First-principles data

At the r2SCAN molecular dynamics level, the recoil ejection of HfBr2 from the surface of monoclinic HfO2(-111), initially bare, with O replaced by 2 Br at 3.1 per nm² (kick along the outward normal to the group HfBr2 as a whole with ligands that it shared with its neighbours, which has 4 Hf-O and 3 Br-Hf bonds to the surface and whose Hf lies 2.50 Å below the highest atom, 1.31 nm² cell at 0 K) (remark: not checked against measurements; it probably comes clear as an ion, and the cost of making it neutral is counted; may be off, as the trajectory didn't conserve energy well; it passes close to another atom; the threshold for a recoil of one of its atoms alone could be quite different) shows a critical recoil energy for the Hf to be ejected as HfBr3O of 30.0 eV.
At the r2SCAN molecular dynamics level, the recoil ejection of H from the surface of initially bare Mo(110), then modified (added H: 14.3 per nm²) (kick along the outward normal to the H atom, which has 3 H-Mo bonds to the surface and is outermost, 0.84 nm² cell at 0 K) (remark: this method missed its lab check on differences between elements' cohesive energies) shows a threshold recoil energy of 3.22 eV and a ratio of threshold recoil energy to frozen-atom removal energy of 1.02.
According to r2SCAN molecular dynamics, the recoil ejection of InF from the surface of fluorinated bixbyite In2O3(111), with 10.1 F per nm² (kick along the outward normal to the group InF as a whole with ligands that it shared with its neighbours, which has 2 In-O, 3 In-F and 1 F-In bonds to the surface and whose In lies 1.32 Å below the highest atom, 1.78 nm² cell at 0 K) (remark: not checked against measurements; it probably comes clear as an ion, and the cost of making it neutral is counted; the threshold for a recoil of one of its atoms alone could be quite different) has a critical recoil energy for the In to be ejected as InF4 of 11.7 eV.